At the DFT (PBEsol) level, Sn<sub>3</sub>Cd (#139) (remark: doubtful) shows an electronic density of states near the Fermi level (within about 0.2 eV) of 0.537 states/eV per atom and an average Fermi velocity of 10.28 10⁵ m/s.